Simulation summary

Br5Cu2Pt (space group #1) by hybrid DFT (HSE06) -> maximum absolute site-projected moment within Pt spheres 0.30 μ_B
MgO6TaV2 (space group #1) by hybrid DFT (HSE06) -> maximum absolute site-projected moment within V spheres 2.08 μ_B
blödite-type Na2Ni(SO4)2·4H2O by hybrid DFT (HSE06) -> maximum absolute site-projected moment within Ni spheres 1.75 μ_B
BiBr6KMn (space group #163) by hybrid DFT (HSE06) -> maximum absolute site-projected moment within Mn spheres 4.57 μ_B
F4H2Mn (space group #70) by hybrid DFT (HSE06) -> maximum absolute site-projected moment within Mn spheres 4.39 μ_B
BaMnO3 (space group P-6m2) by hybrid DFT (HSE06) -> maximum absolute site-projected moment within Mn spheres 2.62 μ_B; vs expt.: BaMnO3 (hexagonal, P63/mmc): ordered moment = 3 μB (for Mn, 1.8 K)
CdCoO8Pu2 (space group #65) by hybrid DFT (HSE06) -> maximum absolute site-projected moment within Co spheres 2.60 μ_B, maximum absolute site-projected moment within Pu spheres 2.02 μ_B, maximum absolute site-projected moment within O spheres 0.13 μ_B
CuMn5O16P4 (space group #4) by hybrid DFT (HSE06) -> maximum absolute site-projected moment within Mn spheres 4.25 μ_B, maximum absolute site-projected moment within Cu spheres 0.77 μ_B